According to r2SCAN, a Rh atom occupying a Si lattice site in 3C-CSi (No. 216) (net spin 0 μB at charge +1 and 1 μB at charge 0) has a mass-weighted displacement ΔQ between the charge states (+1/0) of 0.67 amu^½ Å and a largest displacement of an atom between the charge states (+1/0) of 0.05 Å. According to HISS, the S–F complex (S_{N}–F_{N}) in wurtzite GaN (No. 186) (net spin 1 μB at charge +2 and 0 μB at charge +1) (remark: one charge is never the lowest (negative U); the pair isn't bound at some charges) has a mass-weighted displacement ΔQ between the charge states (+2/+1) of 3.73 amu^½ Å and a largest displacement of an atom between the charge states (+2/+1) of 0.46 Å.